glassy Ga₂O₃, Ga atom (with a share of the trapped electrons; neighbours O at 1.86, 1.93 and 2.11 Å; H at 2.04 Å; nearest metal Ga at 2.44 Å; 1.5 Å from the defect) at an O vacancy holding one H (charge -1; as H on metal; the missing O was bonded to 3 Ga; nearest metals Ga at 1.5 Å, Ga at 1.7 Å, Ga at 2.2 Å, Ga at 2.9 Å and Ga at 3.4 Å) / r2SCAN ΔSCF (remark: not checked against measurements; a learned potential made the glass; metals trap two of the electrons, and in HSE06 such forms are almost never as stable as charge +1; includes a lasting rearrangement of the glass; without the cell's charged background, about 0.2 eV higher per unit of positive charge) / gallium 2p core-level binding energy minus its mean value in the film without defects: -0.36 eV
polar orthorhombic HfO₂ (space group Pca2₁), on a (101) polar-phase template at -2% epitaxial strain, each phase in its own minimum-energy orientation / r²SCAN (remark: not checked against measurements) / smallest pseudocubic lattice constant: 4.929 Å / intermediate edge length of the pseudocubic cell: 5.054 Å / longest pseudocubic lattice parameter: 5.244 Å
gaseous ScCl2(OMe), name: dichloro(methoxo)scandium / ωB97X-D3(BJ) / distance from central Sc to ligand Cl: 2.302 Å / d(Sc–O): 1.820 Å / angle subtended at Sc by two Cl atoms: 123 degrees / Cl–Sc–O angle: 119 degrees
individual Pt atom on a free-standing 1H-MoSe₂ membrane with a single-atom Mo vacancy / HSE06+rVV10 on r2SCAN+rVV10 geometries (remark: the same calculation in r2SCAN+rVV10 missed its lab check) / E_bind at the most favourable binding site, free-atom reference, positive when bound: 8.51 eV / transition-state energy relative to the isolated atom, for passage through the sheet: -8.31 eV / most favorable site energy, adatom on the perfect sheet as reference: -5.68 eV / ETS for penetration vs. adatom on the pristine sheet: -5.47 eV
gaseous MoF2(NH2), name: amidodifluoromolybdenum / ωB97X-D3(BJ) / distance from central Mo to ligand F: 1.880 Å / d(Mo–N): 1.915 Å / angle subtended at Mo by two F atoms: 123 degrees / F–Mo–N angle: 119 degrees
Cu adatom on bare WC(0001), W-terminated / transition-state theory on r2SCAN+rVV10 (remark: this method missed its lab check on barriers) / single-path hopping rate in the most favorable direction at 25 °C: 5.9e+08 s⁻¹ / single-path hopping rate in the most favorable direction at 100 °C: 3.1e+09 s⁻¹ / single-path hopping rate in the most favorable direction at 250 °C: 2.1e+10 s⁻¹ / single-path hopping rate in the most favorable direction at 400 °C: 6e+10 s⁻¹
reaction Ni(CH2CHCH2)(Cp)* → Ni(cyclo[CCHCHCHCH])(CH2CHCH2)* + H* on Al/Ni-terminated NiAl(110) precovered with 3.2 I per nm², 0.94 nm² of surface per periodic cell / rev-vdW-DF2 (remark: this method puts whole depositions too far uphill; the layer rearranges into a higher form than its reference, and a lower one may exist) / ΔE_rxn (species adsorbed separately): -0.50 eV
gaseous ZrOI⁻, singlet, anion of: iodooxozirconium / r2SCAN-D4//ωB97X-D3(BJ) / singlet–triplet electronic energy gap (ET − ES): 0.01 eV
orthorhombic (Pca2_1) ZrO₂(001) ferroelectric capacitor with Ag(111) electrodes at zero bias, sharp-interface monodomain model, 8 cation planes, fcc Ag strained to the film's in-plane cell, cubic fluorite reference for P / RPBE on r2SCAN+rVV10 geometries (remark: the same calculation in HSE06 missed its lab check; the electrode is strained by up to 5.3%) / Schottky barrier for electrons ΦBn (P away from the contact): 1.82 eV / electron barrier height for polarization directed toward the interface: 1.68 eV / hole Schottky barrier height with polarization pointing away from the interface: 2.19 eV / p-type SBH (polarization into the interface): 2.33 eV
gaseous GaH2Br, name: bromodihydridogallium / binary-encounter-Bethe (BEB) theory on Hartree-Fock orbitals with an ωB97M-V threshold (remark: not checked against measurements) / peak electron-impact TICS: 7.84 Å² / electron ionization (EI) cross-section peak energy: 64 eV
SiO₂ on a Si(001) substrate (model #2), Si dangling bond (backed by three Si, a centre of the Pb family) near the interface, 1.2 Å into the Si from interface 2, total charge 0, reaction: Si-H + H′2 → Si-H′ + HH′ / r2SCAN+rVV10 (remark: one path at one site in one model; the reactants have a lower arrangement; the same calculation in HSE06 missed its lab check) / activation energy of the forward reaction: 2.35 eV / energy difference between final and initial states, E_f − Ei: -0.15 eV
gas-phase dissociation PdCp(OH) → Pd(OH) + Cp / r2SCAN-D4//ωB97X-D3(BJ) (remark: not checked against measurements; a ground state's spin is unsure) / bond dissociation energy at 0 K: 2.57 eV
gaseous RhCl(CO)3⁻, doublet, anion of: tricarbonylchlororhodium / ωB97X-D3(BJ) / d(Rh–Cl): 2.465 Å / min. Rh-C distance (centre to ligand): 1.864 Å / longest centre–ligand distance r_max(Rh–C): 1.925 Å / smallest C–Rh–C bond angle: 95 degrees / maximum bond angle θ(C-Rh-C): 143 degrees / narrowest C–Rh–Cl angle: 94 degrees
Si-N bond scission by aqueous HF in Si(NH₂)₃-N(SiH₃)₂ (a model cluster for Si3N4), 3 additional explicit waters, etchant concentration 1 mol/L, associative mechanism, alternative to the lowest-energy path located / DLPNO-CCSD(T)/CBS//B3LYP-D4 plus ωB97M-V/SMD solvation (remark: this method missed its lab check; ωB97M-V's Si-N barriers are far below those from measured etch rates) / activation free energy at 25 °C (largest rise from the reactants or any earlier minimum): 77.7 kJ mol⁻¹
gaseous HfPh(OMe)3, name: trimethoxo(phenyl)hafnium / binary-encounter-Bethe (BEB) theory on Hartree-Fock orbitals with an ωB97M-V threshold (remark: not checked against measurements; Hartree-Fock's electronic state may differ from DFT's) / peak electron-impact TICS: 29.3 Å² / electron ionization (EI) cross-section peak energy: 79 eV
amorphous In-Ga-Zn oxide (In:Ga:Zn = 2:2:1), In atom (bonded to 6 O; to 5 O without the defect; 2.41 Å from the defect) at interstitial H (charge +1; as a hydroxyl; nearest metals In at 2.4 Å, In at 2.6 Å, Ga at 2.7 Å, In at 3.1 Å and In at 3.3 Å) / HSE06 on r2SCAN geometries (remark: such values missed their lab check, which had only other elements; a learned potential made the glass; includes a lasting rearrangement of the glass) / ¹¹⁵In quadrupolar coupling constant C_Q: -129 MHz
RuCp2 adsorbed on bare InP(110), undissociated, 0.68 molecules/nm² / r2SCAN+rVV10 / E_def(surface): 0.07 eV / deformation energy of the adsorbate: 0.03 eV / interaction energy (E_int) of the distorted fragments, adsorbate and surface: -0.88 eV / adsorption energy contribution from nonlocal vdW correlation: -0.43 eV
gas-phase electron-impact dissociative ionization e + WFCl₂ → WFCl⁺ + Cl + 2e / ωB97M-V//ωB97X-D3(BJ) (remark: not checked against measurements) / thermochemical threshold Eth(0 K): 12.55 eV
HfO₂ (monoclinic, (001) orientation) on SiO₂ (amorphous), O atom (bonded to 4 Hf at 2.12 to 2.63 Å; 2.6 Å from the defect's centre; 2.6 Å into the monoclinic HfO2 from the interface) at an O vacancy (charge -1; spin moment 1 μB; 1.5 Å into the monoclinic HfO2 from the interface) in a stack / r2SCAN ΔSCF on HSE06 geometries (remark: atoms' shifts narrowly missed their lab check; one small model of the interface; the mean of any spin-split line) / EB(O 1s, with defect) − EB(O 1s, same atom without defect): -0.32 eV
the gas-phase reaction LuEt3 → LuEt2 + Et / a collision-limit estimate on CCSD(T)//PBE0-D3(BJ) (remark: not checked against measurements) / log10 of the upper limit to the high-pressure-limit rate constant (s⁻¹) at 200 °C: -9.4 / log10 of the upper limit to the high-pressure-limit rate constant (s⁻¹) at 300 °C: -4.2 / log10 of the upper limit to the high-pressure-limit rate constant (s⁻¹) at 400 °C: -0.5
CH₃NC(CH₂)NCH₂ surface species on a NiSi₂(111) slab with silicon termination / r2SCAN+rVV10//rev-vdW-DF2 (remark: the same calculation in rev-vdW-DF2 missed its lab check) / formation energy relative to CH₄(g), NH₃(g) and H₂(g): 4.63 eV
monolayer MoS2 on a polar monolayer of α-In2Se3-type Al2Se3, 2×2 on √3×√3 cells, rotated by 30°, the polar layer strained to fit, the polar layer's dipole towards MoS2, which lies on its fourfold side / optB86b-vdW (remark: not checked against measurements) / conduction band edge difference (MoS₂ minus polar layer): -1.410 eV / MoS₂ CB edge vs. vacuum below the polar layer: -6.032 eV
Au_5 on Si(111):CH₃, one CH₃ per outermost Si atom, most favorable adsorption geometry found, cluster unreacted with the surface / r2SCAN+rVV10 (remark: this method missed its lab check; may include a change of the surface itself; a larger cell may hold a lower, longer shape) / island binding energy per atom with respect to well-separated adatoms (> 0 if bound): 1.66 eV / detachment energy of one atom to an isolated adatom: 2.00 eV
zinc-blende AlP, point defect O_P, charge state +1, off-center O, free-carrier scattering neglected, defect concentration 1×10²⁰ cm⁻³ / HSE06 (partly with r2SCAN force constants) + T-matrix and Boltzmann transport (remark: the same calculation in r2SCAN missed its lab check on dopants that give free carriers; the defect's scattering is probably a little low) / lattice thermal conductivity at 300 K with a boundary scattering length of 20 nm: 10.3 W m-1 K-1 / lattice thermal conductivity at 300 K with a boundary scattering length of 100 nm: 19.9 W m-1 K-1 / lattice thermal conductivity at 300 K with a boundary scattering length of 1000 nm: 33.6 W m-1 K-1
third transition state in the aqueous cleavage of the Si-Sn bond of SiF3-SnH3 (a cluster model of SiGeSn) by water, 3 further explicit waters, in pure water, associative path; at this point: Si-Sn breaks / B3LYP-D4/C-PCM / interatomic distance r(Si-Sn) for the bond to the departing group: 3.159 Å / absolute value of the imaginary frequency: 93 cm⁻¹
SiO2 on Si3N4, O atom (bonded to 2 Si at 1.59 to 1.63 Å with an angle of 132°; 4.3 Å from the defect's centre; 0.9 Å into the amorphous SiO2 from the interface) at an O vacancy (charge -1; spin moment 1 μB; 2.7 Å into the amorphous SiO2 from the interface) in a stack / PBEsol ΔSCF on HSE06 geometries (remark: atoms' shifts narrowly missed their lab check; one small model of the interface; the mean of any spin-split line) / EB(O 1s, with defect) − EB(O 1s, same atom without defect): -0.75 eV
gas-phase reaction ScCp2Me → ScCp2 + Me / ωB97M-V//PBE0-D3(BJ) (remark: not checked against measurements) / bond dissociation enthalpy, ΔH_298: 256.7 kJ mol⁻¹ / Gibbs free energy of reaction at 298 K and 1 bar: 208 kJ mol⁻¹ / Gibbs free energy of reaction at 500 K and 1 bar: 176 kJ mol⁻¹ / Gibbs free energy of reaction at 700 K and 1 bar: 144 kJ mol⁻¹
an isolated pair of neutral Fe and Nb atoms, lowest electronic state found, head-on collision, by centre-of-mass energy / scalar-relativistic Hartree-Fock (remark: not checked against measurements) / turning-point distance for a collision energy of 10 eV: 1.567 Å / turning-point distance for a collision energy of 30 eV: 1.265 Å / turning-point distance for a collision energy of 100 eV: 1.003 Å / turning-point distance for a collision energy of 300 eV: 0.797 Å / turning-point distance for a collision energy of 1000 eV: 0.595 Å / turning-point distance for a collision energy of 3000 eV: 0.4135 Å
bare Ir(111), surface Ir atom (bonded to 9 Ir, and to N of the adsorbate; 0.2 Å above the adsorbate-free surface's top heavy atom) beside intact adsorbed SiMe3(NMe2), coverage 0.98 per nm² / PBEsol ΔSCF on r2SCAN+rVV10 geometries (remark: its lab check passed, but had no case like this) / Ir 4f7/2 BE (vs. EF, one-point calibration to experiment): 60.56 eV / EB(Ir 4f7/2) − EB(substrate Ir 4f7/2): -0.25 eV
CoSi2, A step (close-packed, with a square microfacet) on the (111) surface, fluorite structure, unreconstructed, terrace ending in a whole Si-Co-Si layer, one layer high, from the vicinal (335) surface with terraces 11.9 Å wide, lowest-energy edge termination in PBEsol at midway chemical potentials, whose least coordinated atom is Si with 5 neighbours, with 1 more Si atom per period than the crystal and its terraces would have / RPBE on rescaled PBEsol geometries (remark: such dipoles came out smaller than the few measured ones) / step dipole moment per repeat unit (positive when it reduces the work function): 0.228 D
MoOF(ads) → MoF(ads) + O(ads) on Mo(110) at a N precoverage of 7.1 nm⁻², 1.12 nm² of surface per periodic cell / rev-vdW-DF2 (remark: this method missed its lab check on clean surfaces' barriers; the layer rearranges into a higher form than its reference, and a lower one may exist; the barrier may be too high, as the path starts above the reactants' lowest state; the saddle has no imaginary mode on a rigid slab) / barrier height from the adsorbed reactant to the transition state: 0.35 eV / reverse barrier height, Eb,rev, from products at infinite separation on the surface: 0.98 eV
HfF4(100) with one added HfF4 unit, reaction Hf* + 4 F* + 3 Hhfac(g) → HfF(hfac)3(g) + 3 HF(g) at the added Hf atom (originally bonded to 6 F), 1.52 nm² cell / HSE06-D3(BJ)//r2SCAN+rVV10 (remark: r2SCAN+rVV10 missed its lab check on which materials etch) / total reaction energy per atom removed: 1.23 eV